With r2SCAN, we obtain for NiRhCu₆ in P4/mmm a bulk modulus of 183 GPa.
Calculations on C₄H₄CuN₄O₆ in Pmna with r2SCAN+rVV10 yield a bulk modulus of 29 GPa.
Calculations on ScMgPt₆ in P4/mmm with r2SCAN yield a bulk modulus of 211 GPa.
With r2SCAN, we obtain for YbIn3 in Pm-3m a bulk modulus of 52 GPa.